First-principles data

At the r2SCAN meta-GGA level, Co4Ag4CuRu3 (space group No. 8) (remark: doubtful: the cell and its end members may not have kept one structure) shows a mixing energy relative to CoAgCu and CoAgRu in the P2/m structure of 9.891 meV per atom.